First-principles data

Crystal & Symmetry & System & Functional & Remark & Dissolution energy from the elemental solute [eV] \\
\hline
ZrCoGa & P-62m, #189 & Cu as a dilute alloying solute & r²SCAN & it replaces Co; with a chemical potential of -0.14 eV for the replaced atom & -0.22 \\